First-principles data

Compound  Case  Method  Remark  Quadrupole coupling eQVzz/h of ⁹¹Zr [MHz]
monoclinic ZrO$_{2}$  defect pair of an O-site vacancy and a Cl atom occupying an O lattice site, charge -2, spin 1/2, on the O site with 4 Zr at a mean 2.21 Å and the O site with 3 Zr at a mean 2.09 Å, about C1 symmetry, nucleus: Zr with 6 O at 2.06 to 2.26 Å, 3.47 Å from the atom with the most spin  PBEsol on HSE06 geometries  not checked against measurements  -38.0